Simulation summary

the gas-phase dissociative electron attachment e⁻ + MgF(NH2) → Mg(NH2) + F⁻ was studied in ωB97M-V//ωB97X-D3(BJ) (remark: not checked against measurements), where its Eth (thermochemical, 0 K) equals 2.79 eV.
the gas-phase ion-pair formation e⁻ + C6H5Cl → C6H4Cl⁺ (SMILES Clc1[c]cccc1) + H⁻ + e⁻ (parent molecule: chlorobenzene) was studied in PBE0-D3(BJ)//ωB97X-D3(BJ) (remark: not checked against measurements), where its Eth (thermochemical, 0 K) equals 12.84 eV.
the gas-phase dissociative electron attachment e⁻ + Rh(acac)(C4H6) → Rh(C4H6)⁻ + acac (acac: acetylacetonato, ligand: butadiene) was studied in ωB97M-V//ωB97X-D3(BJ) (remark: not checked against measurements; a ground state's spin is unsure), where its Eth (thermochemical, 0 K) equals 3.84 eV.
the gas-phase dissociative electron attachment e⁻ + B(tBu)Cl2 → BCl2⁻ + tBu was studied in r2SCAN-D4//ωB97X-D3(BJ) (remark: not checked against measurements), where its Eth (thermochemical, 0 K) equals 2.58 eV.
Within PBE0-D3(BJ)//ωB97X-D3(BJ), the process TiCl3Br(g) + e⁻ → TiCl2Br(g) + Cl⁺(g) + 2e⁻ (remark: not checked against measurements) is found to have an Eth (thermochemical, 0 K) of 16.77 eV.
Within CCSD(T)//ωB97X-D3(BJ), the gas-phase ion-pair formation e⁻ + BF3(OMe2) → BF2(OMe2)⁺ + F⁻ + e⁻ (remark: not checked against measurements) is found to have an Eth (thermochemical, 0 K) of 9.03 eV.
the gas-phase dissociative electron attachment e⁻ + ZnEt(nPr) → Zn(nPr) + C2H5⁻ was studied in B2GP-PLYP-D3(BJ)//ωB97X-D3(BJ) (remark: not checked against measurements), where its Eth (thermochemical, 0 K) equals 3.08 eV.
the gas-phase dissociative ionization e⁻ + BiS → Bi + S⁺ + 2 e⁻ was studied in r2SCAN-D4//ωB97X-D3(BJ) (remark: not checked against measurements), where its Eth (thermochemical, 0 K) equals 13.75 eV.
the polar dissociation of an isolated Mo(CF3)F5 molecule to MoF5⁻ and CF3⁺ by electron impact was studied in ωB97M-V//ωB97X-D3(BJ) (remark: not checked against measurements; far from the other functionals), where its Eth (thermochemical, 0 K) equals 6.39 eV.
Within ωB97M-V//ωB97X-D3(BJ), the gas-phase dissociative electron attachment e⁻ + Si(iPr)Cl2 → Si(iPr)Cl⁻ + Cl (remark: not checked against measurements) is found to have an Eth (thermochemical, 0 K) of 2.48 eV.
Within ωB97M-V//ωB97X-D3(BJ), the gas-phase dissociative ionization e⁻ + SiCpF → SiCp⁺ + F + 2 e⁻ (remark: not checked against measurements) is found to have an Eth (thermochemical, 0 K) of 11.18 eV.
the gas-phase dissociative electron attachment e⁻ + ReI4 → ReI3 + I⁻ was studied in r2SCAN-D4//ωB97X-D3(BJ) (remark: not checked against measurements), where its Eth (thermochemical, 0 K) equals -0.66 eV.
the gas-phase DEA reaction ReF5 + e⁻ → ReF4 + F⁻ was studied in ωB97M-V//ωB97X-D3(BJ) (remark: not checked against measurements), where its Eth (thermochemical, 0 K) equals 0.71 eV.
Within PBE0-D3(BJ)//ωB97X-D3(BJ), the gas-phase dissociative electron attachment e⁻ + SnMe3(OiPr) → SnMe2(OiPr)⁻ + CH3 (remark: not checked against measurements) is found to have an Eth (thermochemical, 0 K) of 0.94 eV.
Within r2SCAN-D4//ωB97X-D3(BJ), the gas-phase ion-pair formation e⁻ + ZnH(OEt) → ZnH⁻ + OEt⁺ (rearranged) + e⁻ (remark: not checked against measurements) is found to have an Eth (thermochemical, 0 K) of 9.21 eV.
Within r2SCAN-D4//ωB97X-D3(BJ), the dipolar dissociation (DD) channel e⁻ + SF4Cl → Cl⁻ + [SF4]⁺ + e⁻ (gas phase) (remark: not checked against measurements) is found to have an Eth (thermochemical, 0 K) of 8.46 eV.
H atom elimination from PH2(SiH3) upon gas-phase electron capture to leave the PH(SiH3)⁻ anion was studied in CCSD(T)//ωB97X-D3(BJ) (remark: not checked against measurements), where its Eth (thermochemical, 0 K) equals 1.59 eV.
Within CCSD(T)//ωB97X-D3(BJ), the CHFC⁻ + H fragmentation pathway of electron attachment to an isolated CHF=CH molecule (parent molecule: 2-fluorovinyl radical) (remark: not checked against measurements) is found to have an Eth (thermochemical, 0 K) of 2.30 eV.
the gas-phase ion-pair formation e⁻ + Cu(acac)(NCMe) → Cu(acac)⁻ + MeCN⁺ + e⁻ (NCMe: acetonitrile, acac: acetylacetonato) was studied in PBE0-D3(BJ)//ωB97X-D3(BJ) (remark: not checked against measurements), where its Eth (thermochemical, 0 K) equals 12.61 eV.
Within PBE0-D3(BJ)//ωB97X-D3(BJ), F atom elimination from AlFI2 upon gas-phase electron capture to leave the AlI2⁻ anion (remark: not checked against measurements) is found to have an Eth (thermochemical, 0 K) of 3.63 eV.
Within ωB97M-V//ωB97X-D3(BJ), the gas-phase DEA reaction MoFCl3 + e⁻ → MoFCl2 + Cl⁻ (remark: not checked against measurements) is found to have an Eth (thermochemical, 0 K) of -0.30 eV.
Within B2GP-PLYP-D3(BJ)//ωB97X-D3(BJ), the gas-phase dissociative ionization e⁻ + SnH3(vinyl) → SnH2(vinyl)⁺ + H + 2 e⁻ (remark: not checked against measurements) is found to have an Eth (thermochemical, 0 K) of 10.05 eV.
the gas-phase dissociative electron attachment e⁻ + YCl2(NHMe) → YCl(NHMe) + Cl⁻ was studied in r2SCAN-D4//ωB97X-D3(BJ) (remark: not checked against measurements), where its Eth (thermochemical, 0 K) equals 1.83 eV.
Within CCSD(T)//ωB97X-D3(BJ), the gas-phase dissociative electron attachment e⁻ + SiMe2(NMe2) → SiMe2⁻ + NMe2 (remark: not checked against measurements) is found to have an Eth (thermochemical, 0 K) of 2.47 eV.
the process GeH2Br(g) + e⁻ → GeHBr(g) + H⁺(g) + 2e⁻ was studied in CCSD(T)//ωB97X-D3(BJ) (remark: not checked against measurements), where its Eth (thermochemical, 0 K) equals 15.52 eV.
Within B2GP-PLYP-D3(BJ)//ωB97X-D3(BJ), the gas-phase dissociative electron attachment e⁻ + ZnEt(nBu) → ZnEt + nBu⁻ (remark: not checked against measurements) is found to have an Eth (thermochemical, 0 K) of 2.92 eV.
Within PBE0-D3(BJ)//ωB97X-D3(BJ), the gas-phase dissociative ionization e⁻ + Mo(MeCp)(CO)2 → Mo(MeCp)(CO) + CO⁺ + 2 e⁻ (remark: not checked against measurements; a ground state's spin is unsure) is found to have an Eth (thermochemical, 0 K) of 16.20 eV.
Within CCSD(T)//ωB97X-D3(BJ), the gas-phase dissociative ionization e⁻ + Zr(NMe2)(OH) → Zr(OH)⁺ + NMe2 + 2 e⁻ (remark: not checked against measurements; a ground state's spin is unsure) is found to have an Eth (thermochemical, 0 K) of 10.09 eV.
the gas-phase dissociative electron attachment e⁻ + MoCl3(OiPr) → MoCl2(OiPr)⁻ + Cl was studied in r2SCAN-D4//ωB97X-D3(BJ) (remark: not checked against measurements), where its Eth (thermochemical, 0 K) equals 2.06 eV.
Within r2SCAN-D4//ωB97X-D3(BJ), F atom elimination from TaF2Cl2 upon gas-phase electron capture to leave the TaFCl2⁻ anion (remark: not checked against measurements) is found to have an Eth (thermochemical, 0 K) of 4.91 eV.
Within CCSD(T)//ωB97X-D3(BJ), the gas-phase dissociative electron attachment e⁻ + SbH2(NEtMe) → SbH(NEtMe) + H⁻ (remark: not checked against measurements) is found to have an Eth (thermochemical, 0 K) of 1.92 eV.
the gas-phase dissociative ionization e⁻ + BMeBr → BMe⁺ + Br + 2 e⁻ was studied in r2SCAN-D4//ωB97X-D3(BJ) (remark: not checked against measurements), where its Eth (thermochemical, 0 K) equals 12.12 eV.